Simulation summary

formula  space group  system  functional  remark  result
lithium sulfide (11-20) surface  P6_3/mmc  9.7 Å thick film  r2SCAN  -  ionization potential (IP) 5.27 eV
Ga1 Sb1 Zr4  P4/mcc  neutral H interstitial, 24-atom supercell, referenced to the pure elements  HSE06  doubtful: it includes the strain energy of another functional's geometry  formation energy E_f -0.86 eV
As1 Bi1 S3 (010) surface  Pnma  3.8 Å thick film  HISS  doubtful: it includes the strain energy of another functional's geometry  γ_surf -0.04 J m-2
Cd1 Mg2 S6 Zn3  Cm  neutral Cd-on-Mg antisite defect (site 2 of 2), cell size N_atoms = 24  HSE06  -  calculated max. energy gap near EF 3.151 eV; calculated occupied-unoccupied gap 3.151 eV
Ag1 Au2 Pd6  C2/m  -  PBEsol  -  volume 15.3 A^3/atom
Mo1 N3 Zr2 (100) surface  C2/m  11.4 Å thick film  r2SCAN  -  average distance from each atom to its closest neighbor 2.156 Å; extent of the slab's atomic coordinates along the surface normal 9.879 Å; minimum distance between any two atoms 2.041 Å
S2 Se1 Te1 Zn4  Pm  Cl dopant on a S site (site 1 of 2), (001) biaxial strain ε = -2.4% (a {10-10} plane of the underlying hexagonal structure), substituted fraction 1/8  r2SCAN  doubtful: it includes the strain energy of another functional's geometry  substitution energy E_sub 1.52 eV
Ni2 Ti1 (10-10) surface  P6_3/mmc  12.2 Å thick film  LDA  doubtful: it includes the strain energy of another functional's geometry  γ_surf 2.60 J m-2
Au1 Cu1 Ni3 Zr1  R3m  -  EAM (force field)  -  Voigt–Reuss–Hill shear modulus 56.21 GPa; isotropic Young's modulus in the Voigt–Reuss–Hill (VRH) scheme 151.1 GPa; highest zone-center phonon frequency of the computed cell 376.6 cm^-1; mixing energy relative to ZrAuCu4 and ZrAuNi4 in the F-43m structure 6.679 meV per atom; Voigt-Reuss-Hill Poisson ratio ν_VRH 0.344; polycrystalline longitudinal sound velocity 4.664 km/s
Fe1 Ni1 Pt1  -  film with its surfaces parallel to the (100) planes, thickness ≈ 8 Å, indices referred to the ordered cell, Mn substituted for the outermost Fe  HSE06  -  calculated energy gap 0.00 eV
Br5 K2 Ni1  I4mm  neutral H interstitial, cell size N_atoms = 32  vdW-DF2  -  calculated occupied-unoccupied gap 0.000 eV
Cr2 Mn1 O8  P-3  -  mTASK  -  maximum site-projected spin moment 3.049 μB
Ta2MnFe  P4/mmm  -  PBEsol  -  density of electronic states g(E) within roughly 0.4 eV on either side of the Fermi level 0.701 states/eV per atom; spin polarization around the Fermi energy 38.94 %; maximum site-projected spin moment 0.964 μB
Hf1 Ir1 Rh2  P4/mmm  neutral Hf monovacancy, cell size N_atoms = 32  r2SCAN+D3(BJ)-ATM  -  density of electronic states g(E) within roughly 0.4 eV on either side of the Fermi level 0.870 states/eV per atom
TiPd  -  (010) film, about 11 Å thick (on the ordered crystal's own axes), with Au for the outermost Pd  BEEF-vdW  -  calculated energy gap 0.00 eV
Hf1 S3 Te1 Zr1  P-3m1  Br dopant on a S site (site 3 of 3), 1/18 substitution  r2SCAN  -  density of electronic states g(E) within roughly 0.4 eV on either side of the Fermi level 0.273 states/eV per atom
Ga2 In1 Rh1 Sc4 (11-20) surface  R-3m  4.7 Å thick film  PBEsol  -  density of electronic states g(E) within roughly 0.2 eV on either side of the Fermi level 1.007 states/eV per atom
Ge1 Nb1 Ni1 (010) surface  Pnma  5.6 Å thick film  r2SCAN  -  density of electronic states g(E) within roughly 0.2 eV on either side of the Fermi level 0.728 states/eV per atom
Al1 Mo6 Ti2 (100) surface  C2/m  12.1 Å thick film  v2-sregTM  -  work function Φ 3.62 eV
Mn1 Pt2 Sc1  I4/mmm  -  PBEsol  -  polycrystalline longitudinal sound velocity 4.554 km/s; S-wave velocity of the polycrystalline material 2.393 km/s; ΘD (elastic) 319.2 K
Al2 La1 Sc2  P4/mbm  -  SevenNet-l3i5 (machine-learned potential)  -  lowest zone-centre optic mode frequency (negative when imaginary) 20.75 cm^-1
Hf1 Nb2 S8 Zr1  C2/m  neutral Zr-on-Nb antisite defect, 24-atom supercell, referenced to the pure elements  r2SCAN+D3(BJ)  -  formation energy E_f -1.82 eV
As3 Be4 K1  P4/mmm  neutral Be monovacancy, 32-atom supercell, referenced to the pure elements  PBEsol  doubtful  formation energy E_f 0.78 eV
Cd1 Mg1 Te5 Zn3  -  film with its surfaces parallel to the (010) planes, thickness ≈ 9 Å, indices referred to the ordered cell, S substituted for the outermost Te  HISS  -  ionization potential (IP) 6.23 eV